Computed values

When cubic BN (F-43m) with a 6.25% O fraction on the N sublattice (5.3×10²¹ cm⁻³) (without spin-orbit coupling, periodic arrangement of neutral dopant atoms, undoped bulk r2SCAN cell dimensions) is calculated with r2SCAN meta-GGA (remark: not checked against measurements), the EF − EC (rigid-band approximation, undoped host at the same electron concentration) is 1.126 eV and the DOS at the Fermi level in the rigid-band approximation (undoped host, same electron density) is 8e+21 per eV per cm³.
When anatase TiO2 (I41/amd) with F at 0.781% of the O positions and a dopant density of 4.6 × 10²⁰ /cm³ (without spin-orbit coupling, periodic arrangement of neutral dopant atoms, undoped bulk r2SCAN cell dimensions) is calculated with r2SCAN meta-GGA (remark: not checked against measurements), the EF − EC (rigid-band approximation, undoped host at the same electron concentration) is 0.213 eV and the DOS at the Fermi level in the rigid-band approximation (undoped host, same electron density) is 3.6e+21 per eV per cm³.
When β-Ga2O3:Re (C2/m) with [Re] = 3.2×10²¹ cm⁻³ (8.33% of the Ga sites) (periodically repeated neutral dopants, site with 6 O neighbors, r2SCAN lattice constants of the pristine host, no SOC) is calculated with LAK on r2SCAN geometries (remark: not checked against measurements; dopant states pin the Fermi level, so the carrier count is an estimate), the EF − EC (rigid-band approximation, undoped host at the same electron concentration) is 0.551 eV and the DOS at the Fermi level in the rigid-band approximation (undoped host, same electron density) is 9.8e+20 per eV per cm³.
When MgZnO2 in space group Pmc2₁ with 3.12% Mo substitution on the Mg sublattice, 6.6×10²⁰ cm⁻³ (ordered alloy, periodic array of neutral dopants, at the undoped r2SCAN lattice, site symmetry 1, no spin-orbit coupling) is calculated with LAK on r2SCAN geometries (remark: not checked against measurements; another form is close in energy, and other methods may prefer it), the Fermi energy above the conduction band edge for jellium doping of the pure host to the same electron density is 0.741 eV.